wurtzite CdSe in P63mc, +1% uniaxial strain along [1-100]
functional: PBEsol on HSE06 bands + SOC
one-third of the trace of the electron mobility tensor at 300 K: 725.8 cm² V⁻¹ s⁻¹
electron mobility along the stress direction at 300 K: 734.1 cm² V⁻¹ s⁻¹
average electron mobility perpendicular to the stress at 300 K: 721.7 cm² V⁻¹ s⁻¹
hole mobility at 300 K averaged over x, y and z: 40.49 cm² V⁻¹ s⁻¹
300 K mobility of holes in the loading direction: 33.27 cm² V⁻¹ s⁻¹
300 K mobility of holes averaged over directions perpendicular to the stress: 44.10 cm² V⁻¹ s⁻¹
expt.: unstrained CdSe (P63mc): hole mobility 50 cm²/(V s) (300 K); unstrained CdSe (hexagonal (α), P63mc): electron mobility 650 cm²/(V s)

InAgGeTe4 in I-4, tetragonal
functional: GW (G0W0 from PBEsol)
theoretical band-gap energy: 1.17 eV

MnCrCaP2 in I-4m2, tetragonal, biaxial ε∥ = -3%, (100) plane
functional: vdW-DF2
net spin moment: 0.59 μ_B/atom

ordered In0.5Al0.5BSb2 in Pmm2, orthorhombic
functional: PBEsol
wavenumber of the lowest-lying optical phonon at the Brillouin zone centre (negative if imaginary): 34.40 cm-1

SnCoCl5F in P1, triclinic, pressurized to 1 GPa
functional: PBEsol+U
largest local spin magnetic moment μ_spin: 2.700 Bohr magnetons

RuPSe in P21/c, monoclinic
functional: PET-OMAD-S (machine-learned potential)
remark: without LO-TO splitting
highest optical phonon frequency at Γ: 386 cm-1

Ru2Ir in P-6m2
functional: HISS
wavenumber of the lowest-lying optical phonon at the Brillouin zone centre (negative if imaginary): 86.66 cm-1

BeLiP in P4/nmm, tetragonal, uniaxial strain ε = +1.5% along [001]
functional: mBJ
electron effective mass m*: 0.35 m_e

ordered Cd0.75Hg0.25Se in Cm, monoclinic
functional: evGW@r2SCAN
theoretical band-gap energy: 0.90 eV

zinc orthosilicate in I-42m, tetragonal
functional: HSEsol
theoretical minimum direct band gap: 5.027 eV
expt.: Zn2SiO4 (willemite, R-3): band gap 5.4 eV

6H-zinc monosulfide, pressurized to 4.5 GPa
functional: r²SCAN
theoretical band-gap energy: 2.97 eV
expt.: ZnS (6H, P63mc) at ambient pressure: band gap 3.84 eV

zeta′-SnAu5
functional: r2SCAN+rVV10
theoretical band-gap energy: 0.00 eV
expt.: band gap 0 eV (a metal, no gap)